Computed values

| formula | symmetry | functional | formation energy [eV/atom] |
|---|---|---|---|
| trigonal PbSi3O8 | P3221 | hybrid DFT (HSE06) | -2.28 |